{"compound": "GaSb (F-43m) with Zn on 1.56% of the Ga sites (2.7×10²⁰ cm⁻³)", "system": "periodic array of neutral dopants, at the undoped r2SCAN+rVV10 lattice, no spin-orbit coupling", "method": "DFT (r2SCAN)", "remark": "the same calculation in HSE06 missed its lab check", "computed bandgap shift upon doping, measured between the host-like band edges [eV]": -0.007}
{"compound": "Sb-substituted InAs (F-43m, As-site dopant fraction 6.25%, dopant concentration 1.1×10²¹ cm⁻³)", "system": "periodic array of neutral dopants, at the undoped r2SCAN+rVV10 lattice, no spin-orbit coupling", "method": "LAK on r2SCAN geometries", "remark": "the same calculation in HSE06 missed its lab check", "computed bandgap shift upon doping, measured between the host-like band edges [eV]": 0.018}